Computed values

ErFe2Si2 in I4/mmm, neutral Er vacancy, 25-atom cell; PBEsol+DMFT; long-time d-shell moment in the paramagnet (maximum over sites): 0.501 μB; maximum equal-time d-shell moment: 1.758 μB
Co2Fe(001) slab in C2/m, 11.9 Å thin film; PBEsol+DMFT; long-time d-shell moment in the paramagnet (maximum over sites): 2.275 μB; maximum equal-time d-shell moment: 2.602 μB